{"compound": "Ge diffusion along the Σ9 (221)[1-10] symmetric tilt grain boundary in fcc Au", "method": "PBEsol", "remark": "the same calculation in r2SCAN missed its lab check; may depend on the cell's width", "E_m^[11-4] (Ge interstitial/interstitialcy) [eV]": 1.00}